| formula | case | theory | remark | result |
|---|---|---|---|---|
| amorphous SiO$_2$ surface bearing 4.1 OH groups per nm² | reaction O-H* + Ru(EtCp)2 → O-Ru(EtCp)* + EtCpH (Ru(EtCp)2 = bis(ethylcyclopentadienyl)ruthenium) at a full inhibitor layer of 2,2,6,6-tetramethyl-3,5-heptanedione (enol) (bound by Hthd + OH* → C11H19O2* + H2O; 1.4 per nm²), 1.45 nm² surface unit cell, gas-phase pressure of 10 Pa | transition-state theory on optB88-vdW//r²SCAN+rVV10 | not checked against measurements; one patch of a glass that a learned potential made; the reference layer relaxed to a lower form; the slab has a lower form; with estimated vibrations | Arrhenius activation energy of the reaction from the adsorbed state (250 °C) 3.11 eV; log10 of the rate constant of the reaction from the adsorbed state in s⁻¹ (250 °C) -18.8; log10 of the reverse rate constant in s⁻¹ (250 °C) 6.3; Arrhenius activation energy of desorption of the gaseous product (250 °C) 1.34 eV; log10 of the rate constant of desorption of the gaseous product in s⁻¹ (250 °C) 4.8; log10 of the reaction probability per collision (250 °C) -28.2 |
| a-Si$_3$N$_4$ with 4.3 NH$_2$/nm² and 4.3 NH/nm² | reaction N-H* + Hf(NMe2)4 → N-Hf(NMe2)3* + HNMe2 (Hf(NMe2)4 = tetrakis(dimethylamido)hafnium) at a full inhibitor layer of CF3COOH (bound by CF3COOH + NH2* → C2O2F3* + NH3; 3.4 per nm²), 1.16 nm² surface unit cell, gas-phase pressure of 10 Pa | transition-state theory on rev-vdW-DF2//r²SCAN+rVV10 | not checked against measurements; its edge-sharing tetrahedra may be unusually reactive; one patch of a glass that a learned potential made; the slab has a lower form; with estimated vibrations | Arrhenius activation energy of the reaction from the adsorbed state (250 °C) 1.50 eV; log10 of the rate constant of the reaction from the adsorbed state in s⁻¹ (250 °C) -5.2; log10 of the reaction probability per collision (250 °C) -20.6 |